Calculated properties

germanium disulphide-II, (110)-oriented surface, 7.9-Å-thick slab / PBEsol+D3(BJ) / calculated band gap: 1.87 eV; vs observed: bulk GeS2 (amorphous): optical gap 3.07 eV
Hf2Zr2CN3 (space group R3m), Se substituting for N (next to 3 Hf and 3 Zr), 1 in 12 / SCAN / density of states within about 0.4 eV of the Fermi level: 0.271 states/eV per atom